First-principles data

crystal & symmetry & case & method & remark & result \\
\hline
gas-phase electron-impact dissociative ionization e + SiH$_3$Br → SiH$_3$⁺ + Br + 2e & - & - & B2GP-PLYP-D3(BJ)//ωB97X-D3(BJ) & not checked against measurements & thermochemical threshold energy at 0 K 11.88 eV \\
LiPt2 & Fd-3m & r2SCAN structure & r2SCAN with spin–orbit coupling & - & product ρλ of resistivity and mean free path (constant mean free path) 13.3 ×10⁻¹⁶ Ω m² \\
near-interfacial H_i defect in an a-HfO$_2$/a-InGa$_3$Zn$_2$O$_8$ stack & - & on the a-InGa$_3$Zn$_2$O$_8$ side, 1.9 Å from interface 2, bonds: 1 O at charge +1, 1 In at charge -1, Fermi level at the valence band maximum of a-InGa$_3$Zn$_2$O$_8$, chemical potential from H$_2$ molecules & HISS & one site in one model; includes a wider rearrangement of the stack; not checked against measurements & formation energy (charge +1) -4.15 eV \\
InGaZnO$_4$ (amorphous, low density, 5.24 g/cm³) & - & In atom (bonded to 5 O and 1 H; to 5 O without the defect; 1.94 Å from the defect) at an O vacancy holding one H (charge +1; as H on metal; the missing O was bonded to 1 In, 1 Ga and 1 Zn; nearest metals Zn at 1.8 Å, In at 2.0 Å, Ga at 2.8 Å, Zn at 3.0 Å and Zn at 3.3 Å) & HSE06 on r2SCAN geometries & such values missed their lab check, which had only other elements; a learned potential made the glass; the structure isn't a minimum in HSE06 & quadrupole coupling C_Q of ¹¹⁵In -194 MHz \\